compound; space group; theory; DOS within ~0.4 eV of EF [states/eV per atom]
YbOs2; P63/mmc; optB86b-vdW; 0.982